Calculated properties

Calculations on LuBiO₃ (lutetium bismuth oxide) (space group No. 161) with r2SCAN meta-GGA yield a formation energy of -2.5 eV per atom. With r2SCAN+rVV10, we obtain for Sc₄Sb₃S (space group No. 65) a volume of 23 Å³ per atom. With Meep, on r2SCAN, we obtain for Fe₈Co₂Ge (iron cobalt germanide) (space group No. 12) (gap: HSE06) a mask's difference in best focus between two pitches of 8.1 nm and a contrast of the mask's dense lines of 95.4 %. With r2SCAN+rVV10, we obtain for Sr₂PtN₂ (strontium platinum nitride) (space group No. 139) a theoretical band gap of 0.3 eV. Calculations on alpha-ThNi₂P₂ with r2SCAN meta-GGA yield a width of the hyperbolic range of photon energy of 0.00 eV, a chroma C* of 2, a lightness L* of 71.6, a redness a* of -1, a yellowness b* of -2 and a least plasma energy over polarisations of 2.31 eV. Calculations on LaMgSnH (lanthanum magnesium tin hydride) (space group No. 129) with G0W0@HSE06 with spin-orbit coupling yield an inversion energy by G0W0 (negative if inverted) of -0.26 eV and a margin of the class by G0W0 of 0.26 eV. Calculations on Mg2GaCr3S8 (space group R-3m) with Slack's formula on r2SCAN's elastic constants yield a lattice thermal conductivity at 300 K by Slack's formula of 3.46 W/(m K). Calculations on CrTiNbO₆ (chromium titanium niobium oxide) (space group No. 102) with harmonic phonons (r2SCAN+U, with PBEsol+U's Born charges) yield a lowest optical phonon at Γ (negative if imaginary) by r2SCAN+U of -57 cm⁻¹, a highest phonon at Γ without the LO shift by r2SCAN+U of 826 cm⁻¹, a lowest phonon among the waves that double the cell (negative if imaginary) by r2SCAN+U of -63 cm⁻¹, a most imaginary phonon (negative, or 0 if there is none) by r2SCAN+U of -63 cm⁻¹ and a top of the phonon spectrum by r2SCAN+U of 826 cm⁻¹. With r2SCAN+rVV10, we obtain for ZrMnAl intermetallic (space group No. 38) a volume of 17 Å³ per atom. Calculations on CuCd₃InS₅ (copper cadmium indium sulfide) (space group No. 1) with HSE06 hybrid DFT yield a theoretical least direct gap of 1.50 eV and a theoretical band gap with spin-orbit coupling of 1.49 eV. Calculations on a Sr₂CaSi₂N₂(110) slab (space group No. 11) with r2SCAN meta-GGA yield a surface energy of 0.9 J/m². Calculations on P4S3 (space group Pnma) with r2SCAN+rVV10 yield a volume of 24 Å³ per atom.